Simulation summary

r2SCAN+rVV10 gives Se_S + V_S (same atomic plane) in a free-standing 2H-MoS2 ML (remark: a lower bound, as the guest's own compounds aren't counted; not checked against measurements) an uncharged-defect formation energy (Mo-rich, μ_Se from solid Se) of 0.54 eV and an uncharged-defect formation energy (S-rich, μ_Se from solid Se) of 3.32 eV.